Calculated properties

Compound, Symmetry, Functional, Volume per atom [Å³/atom]
CrNiMg6O8, P4/mmm, r2SCAN+U, 9.4
Nb2CaF12, C2, r2SCAN+rVV10, 14.2
C16H22STi, P-1, r2SCAN+rVV10, 9.3
Pu3AgCs2O12, R-3m, r2SCAN+U, 18.1
Pd3ZnNa4O8, C2/m, DFT-r2SCAN, 11.4
Pt2PdGe, C2/m, DFT-r2SCAN, 15.2
Fe7CoCa2Sr6O24, Cmm2, r2SCAN+U, 11.2
GdLi3As2, P-3m1, DFT-r2SCAN, 17.8
RuMg2La2, C2/c, DFT-r2SCAN, 26.6
Pt8Mn, Immm, DFT-r2SCAN, 15.2
Ga3YCe, Cmcm, DFT-r2SCAN, 23.3
La4GeP2S, P2/m, r2SCAN+rVV10, 27.8